reaction Mo((CH3)3CN)2Cl2(g) + 1/2 O2(g) → Mo(s) + 2 CH3C(CH3)NH(g) + 1/2 C2H4(g) + CO(g) + 2 HCl(g) by rev-vdW-DF2 (remark: this method missed its lab check, putting depositions too far uphill) -> ZPE-uncorrected reaction energy (electronic energies only) 2.42 eV, reaction free energy at 200 °C with each gas at 1 bar -0.95 eV, reaction free energy at 300 °C with each gas at 1 bar -1.57 eV, reaction free energy at 400 °C with each gas at 1 bar -2.19 eV